At the r2SCAN+rVV10 level, the reaction Na-O + HF → Na-F + H-O of one molecule with one Na-O bond in amorphous Na2Si2O5 (at one 2.55 Å bond picked for a low transition state, with the attacked Na bonded to 5 O, and the leaving O to 1 Si and 3 Na at angles of 84°, 89° and 161° to the bond) (remark: this method missed its lab check on reaction energies; a learned potential made the glass; other bonds change too; the search is unsure in glasses with a metal; the molecule falls apart with no barrier; the attacked bond doesn't fully break) shows a reaction free energy ΔG (T = 25 °C, p = 1 bar for each gas) of -1.33 eV, a reaction free energy ΔG (T = 400 °C, p = 1 bar for each gas) of -0.74 eV and a reaction free energy ΔG (T = 900 °C, p = 1 bar for each gas) of 0.02 eV.